Formula	Space group	Theory	Remark	Total magnetic moment per atom [Bohr magnetons per atom]	experimental value
fcc Ni	-	PBE0	-	0.9	saturation moment per atom = 0.606 μB (at absolute zero)
K6 P5 S20 Yb3	C2/c, #15	BLYP	-	0.1	-
Ba1 F4 Ni1	Cmc2$_1$, #36	PBE+U	in its own antiferromagnetic order	0.0	-
C1 Ni1 O3	R-3c, #167	revTPSS	in its own antiferromagnetic order	0.0	-
MnGeP2	I-42d	HSE06+D3	D3 may have made this false; in its own antiferromagnetic order	0.0	-
β-FeB	-	PBE0	-	1.4	saturation moment per atom = 0.56 μB (FeB type, bulk magnetic measurements)
YbPO4	I41/amd	revPBE+D3	-	0.2	-
ScMn$_2$ Laves phase	-	SCAN	-	0.0	-